Calculated properties

PdAg4Sn, (100) film, about 9 Å thick (on the ordered crystal's own axes), with Ni for the outermost Ag
functional: GGA-PBEsol
DOS within ~0.2 eV of EF: 0.640 states/eV per atom

Ga1 Mg1 Pd1(1 0 0) surface (space group Pnma, orthorhombic), 5.8 Å film
functional: HSE06 hybrid DFT
DOS within ~0.2 eV of EF: 0.390 states/eV per atom

orthorhombic barium vanadium sulfide(0 1 0) surface, 17.1 Å film
functional: GGA-PBEsol
DOS within ~0.2 eV of EF: 0.612 states/eV per atom
spin polarization near EF: 71.35 %
highest spin moment of any atom: 0.643 Bohr magnetons

Ir1 Mn1 Ti1 Zn1(1 1 0) surface (space group F4̄3m, cubic), 6.3 Å film
functional: GGA-PBEsol
remark: doubtful
DOS within ~0.2 eV of EF: 0.814 states/eV per atom
spin polarization near EF: -20.94 %
highest spin moment of any atom: 3.385 Bohr magnetons

Ca1 Mn1 Ni1 P2 (space group I4̄m2, tetragonal)
functional: rMS-RPBEl
DOS within ~0.2 eV of EF: 0.389 states/eV per atom

Al3 Mn1 Ni2(1 1 0) surface (space group P4/mmm, tetragonal), 7.9 Å film
functional: GGA-PBEsol
DOS within ~0.2 eV of EF: 0.474 states/eV per atom
spin polarization near EF: -5.45 %
highest spin moment of any atom: 3.021 Bohr magnetons

Hf6Fe5Ni (space group Immm), (001) surface, 13.2 Å film
functional: r2SCAN meta-GGA
DOS within ~0.2 eV of EF: 0.768 states/eV per atom

FeSn, (10-11) film, about 8 Å thick, with Pb for the outermost Sn
functional: HSE06 hybrid DFT
DOS within ~0.2 eV of EF: 0.288 states/eV per atom
spin polarization near EF: 9.36 %
highest spin moment of any atom: 3.005 Bohr magnetons